Simulation summary

compound	symmetry	system	method	remark	result
clean, distorted cubic TaN(100) surface	-	Ru atom (bonded to 7 C, and to Ta of the surface) of intact adsorbed Ru(EtCp)2, 0.65 nm⁻² coverage	r²SCAN+rVV10	the thin slab distorts; the surface is metastable, as it has a lower form; a lower magnetic state wasn't used; partly dissociated, with a bond stretched by over 18%; a bond of the surface opens	smallest bond length d(Ru–C) 2.17 Å; longest Ru-C bond distance 2.50 Å; r(Ru_ads–Ta_surf) 2.28 Å; vertical offset Δz from the highest non-H atom of the pre-adsorption surface 2.2 Å
fluorinated silica glass (SiOF) at 7 at.% F (simulated as Si36F8O68)	-	one NH3 molecule, at one cell's bottleneck, in a ring of 10 Si and 10 O atoms, centred 2.28 Å from the nearest atom of the undisturbed glass, closest contact H to O 2.07 Å, at the transition state	r²SCAN+rVV10	the glass is a bond-switching model	harmonic vibrational frequency of the guest's 7th highest mode with the glass atoms frozen 390 cm^-1; harmonic vibrational frequency of the guest's 8th highest mode with the glass atoms frozen 340 cm^-1; harmonic vibrational frequency of the guest's 9th highest mode with the glass atoms frozen 300 cm^-1; harmonic vibrational frequency of the guest's 10th highest mode with the glass atoms frozen 200 cm^-1; harmonic vibrational frequency of the guest's 11th highest mode with the glass atoms frozen 150 cm^-1
Ga-on-Si substitution near the SiO2/polar Al0.25Ga0.75N interfaces	-	a-SiO2/Al0.25Ga0.75N(000-1) N-face, interface 2, 5.8 Å into the a-SiO2, site bonded to 4 O	HSE06	one site in one model; this method missed its lab check	one third of the trace of the 17O hyperfine tensor A, atom with the most spin, charge state +2 -54.2 MHz
AlCl4* dissociation to AlCl3* + Cl* on the RuAl(110) surface exposing both Al and Ru	-	-	harmonic transition-state theory on RPBE//rev-vdW-DF2	-	log₁₀ of the forward rate constant kf (s⁻¹) at 200 °C 9.0; log₁₀ of the forward rate constant kf (s⁻¹) at 300 °C 9.6; log₁₀ of the forward rate constant kf (s⁻¹) at 400 °C 10.0; log10 kb (s⁻¹ per site, unit coverages) at 300 °C 6.0
gaseous Hf(NH2)3(NMe2)	-	name: triamido(dimethylamido)hafnium	binary-encounter-Bethe (BEB) theory on G0W0 levels//ωB97X-D3(BJ)	not checked against measurements	total electron ionization cross section at 10 eV 0.628 Å²; total electron ionization cross section at 12 eV 1.92 Å²; total electron ionization cross section at 15 eV 4.48 Å²; total electron ionization cross section at 20 eV 9.48 Å²; total electron ionization cross section at 30 eV 16.2 Å²; total electron ionization cross section at 50 eV 21.7 Å²
α-quartz silica	P3_221	V(Si)-Zr(Si) associate, net spin moment: 1 μB for charge -1, 0 μB for charge -2	HISS	the same atoms are lower as another defect; it has rearranged away from the named sites; such values missed their lab check	vertical PL energy, conduction band electron captured by the defect at q = -1 2.15 eV; vertical photoionisation energy for electron release from charge state -2 5.73 eV; vertical emission energy for recombination of a valence band hole with the defect in charge state -2 3.24 eV; vertical optical ionization energy, hole to the valence band, initial charge state -1 6.83 eV
Nb_2 on hydroxylated α-Al2O3(0001) (15.3 bridging OH nm⁻²)	-	most stable configuration found, no reaction with the surface	PBEsol	the same calculation in r2SCAN+rVV10 missed its lab check; may include a change of the surface itself; rests on an intact structure that is metastable against reacting with the surface; the program warned about an electronic state	energy released per atom on forming the adsorbed cluster from free gas-phase atoms (positive if exothermic) 3.58 eV
the reaction Rh(C2H4)2(Cp)* → Rh(C2H4)2* + (Cp)* on Rh(211) precovered with 7.9 O per nm²	-	1.78 nm² cell	harmonic transition-state theory on r²SCAN+rVV10//rev-vdW-DF2	the same calculation in rev-vdW-DF2 missed its lab check on clean surfaces' barriers; the layer rearranges into a higher form than its reference, and a lower one may exist; an adsorbate's ring lies on the surface, and has nearly left its metal; an adsorbed state may be short-lived; only an estimate, as no saddle converged; the slab's lower magnetic state isn't used; may be too fast, as any rise to the separated fragments isn't counted	log₁₀ of the forward rate constant kf (s⁻¹) at 200 °C 13.0; log₁₀ of the forward rate constant kf (s⁻¹) at 300 °C 13.1; log₁₀ of the forward rate constant kf (s⁻¹) at 400 °C 13.1
a-InGaZnO (In:Ga:Zn = 3:1:1)	-	In atom (bonded to 4 O; 3.08 Å from the defect) at an O vacancy (charge 0; the missing O was bonded to 2 In and 1 Ga; nearest metals In at 1.6 Å, Ga at 1.7 Å, In at 2.2 Å, In at 3.1 Å and Zn at 3.5 Å)	LAK on r²SCAN geometries	such values missed their lab check, which had only other elements; a learned potential made the glass	¹¹⁵In NQCC (C_Q) 200 MHz
out-diffusion of phosphorus at the C54-TiSi2(111) surface with Si termination	-	axes a < b < c, 1.5 P atoms/nm², from its most stable site 2.15 to 4.3 Å deep to that up to 2.15 Å deep	RPBE on rescaled rev-vdW-DF2 geometries	not checked against measurements; the clean surface is partly reconstructed; metastable, as a structure with a displaced host atom lies over 1 eV lower; the saddle leads to a state with a displaced host atom; not the effective barrier, as the route passes a lower minimum that would trap the atom	ETS − EIS without zero-point energy 0.03 eV
bare (110)-oriented Mo	-	band of the skeletal bend at C bonded to two C, Mo and N (mixed with the symmetric Mo-N stretch of NH bonded to C and two Mo; the 3rd highest in wavenumber of 3 such; one mode per cell) at the reacting site after the step aniline → NHPh* + H* (aniline dissociates at a bond to H), A_cell = 1.1 nm²	r²SCAN+rVV10	the product may have lower forms	assigned motion's contribution to the vibrational band 26 %
a-InGaZnO (In:Ga:Zn = 3:2:1)	-	O atom (bonded to 2 Ga and 1 Zn; 3.84 Å from the defect) at interstitial H (charge +1; as a hydroxyl; nearest metals Ga at 2.4 Å, Zn at 2.5 Å, Ga at 2.8 Å, Zn at 2.9 Å and Ga at 3.1 Å)	r2SCAN	not checked against measurements; a learned potential made the glass; without the cell's charged background, about 0.2 eV higher per unit of positive charge; with the core hole its sign may differ	initial-state contribution to the O 1s binding energy shift from the average over O atoms in the defect-free film 0.39 eV; ΔEB(O 1s, initial state) with respect to the same site in the defect-free cell 0.10 eV